DFT results

## CsLu₂Cu₃Se₅ [Cmcm, orthorhombic]
r²SCAN results
VBM-referenced center of mass of the occupied Cu 3d partial DOS: -1.96 eV
Se 4p orbital occupancy per atom: 4.8
VBM-referenced center of mass of the occupied Se 4p partial DOS: -3.30 eV

## Bi₃TeBr₇ [P3m1, trigonal]
r2SCAN+rVV10 results
VBM-referenced center of mass of the occupied Te 5p partial DOS: -1.21 eV
Br 4p orbital occupancy per atom: 5.4
VBM-referenced center of mass of the occupied Br 4p partial DOS: -1.92 eV

## MgGeSb2 [I-42d]
r2SCAN+rVV10 results
VBM-referenced center of mass of the occupied Sb 5p partial DOS: -2.30 eV

## MnGa₂Se₄ [I4̄2m, tetragonal]
r²SCAN results
VBM-referenced center of mass of the occupied Se 4p partial DOS: -2.64 eV

## CsCrP2SeS6 [C2]
r2SCAN+rVV10 results
VBM-referenced center of mass of the occupied Se 4p partial DOS: -2.62 eV
S 3p orbital occupancy per atom: 4.6
VBM-referenced center of mass of the occupied S 3p partial DOS: -2.47 eV

## CsErCdTe₃ [Cmcm, orthorhombic]
r2SCAN+rVV10 results
VBM-referenced center of mass of the occupied Te 5s partial DOS: -10.54 eV
Te 5p orbital occupancy per atom: 4.9
VBM-referenced center of mass of the occupied Te 5p partial DOS: -1.87 eV

## C7H6BrCl [Pna21]
r2SCAN+rVV10 results
VBM-referenced center of mass of the occupied Cl 3p partial DOS: -2.70 eV

## RbAg₂PSe₃S [Cm, monoclinic]
r2SCAN+rVV10 results
VBM-referenced center of mass of the occupied Se 4p partial DOS: -3.05 eV
S 3p orbital occupancy per atom: 4.7
VBM-referenced center of mass of the occupied S 3p partial DOS: -3.55 eV